Pt / PW91 / near-Fermi-level density of states (DOS, window half-width ≈ 0.2 eV) 1.915 states/eV per atom / mean Fermi velocity ⟨vF⟩ 4.012 10⁵ m/s
In2Te3, sheet, +2.25% biaxial strain in its plane / WC (remark: doubtful) / near-Fermi-level density of states (DOS, window half-width ≈ 0.2 eV) 0.422 states/eV per atom
AgInSb₂ in P-6m2 / SCAN (remark: doubtful) / near-Fermi-level density of states (DOS, window half-width ≈ 0.2 eV) 0.485 states/eV per atom
Pd₇Cu₃ in C2 / PBE / near-Fermi-level density of states (DOS, window half-width ≈ 0.2 eV) 1.282 states/eV per atom
AgGaSSe in P3m1, lattice fixed to that of InGaSSe / PBE+D3(BJ) / near-Fermi-level density of states (DOS, window half-width ≈ 0.2 eV) 0.714 states/eV per atom
MnAu₂Al in Fm-3m / PBEsol / near-Fermi-level density of states (DOS, window half-width ≈ 0.2 eV) 0.397 states/eV per atom / mean Fermi velocity ⟨vF⟩ 7.890 10⁵ m/s / near-EF spin polarization -26.28 % / largest local magnetic moment (spin contribution) 3.681 Bohr magnetons
Ti₃Co₂NiSi₃ in Amm2, +2.25% biaxial strain parallel to (001), zero out-of-plane strain / r2SCAN / near-Fermi-level density of states (DOS, window half-width ≈ 0.2 eV) 0.683 states/eV per atom
CaZn₄Cu in Cmmm, -0.75% (001) biaxial strain / PBE+D3(BJ) / near-Fermi-level density of states (DOS, window half-width ≈ 0.2 eV) 0.407 states/eV per atom
ZrReSe₄ in P-6m2, uniaxially strained by +2.4% along [11-20] / rev-vdW-DF2 / near-Fermi-level density of states (DOS, window half-width ≈ 0.2 eV) 0.570 states/eV per atom
hcp Li, shear strain of +5.4% between the [11-20] and [1-100] directions / r2SCAN / near-Fermi-level density of states (DOS, window half-width ≈ 0.2 eV) 0.449 states/eV per atom / mean Fermi velocity ⟨vF⟩ 8.467 10⁵ m/s / energy relative to the unstrained structure 1.614 meV per atom / shear component of the stress tensor 0.381 GPa
WGe2 in I4/mmm, at 3 GPa / r2SCAN / near-Fermi-level density of states (DOS, window half-width ≈ 0.2 eV) 0.196 states/eV per atom / mean Fermi velocity ⟨vF⟩ 4.756 10⁵ m/s
Cu₂PbPAs in P4mm, under 8 GPa / rSCAN / near-Fermi-level density of states (DOS, window half-width ≈ 0.2 eV) 0.321 states/eV per atom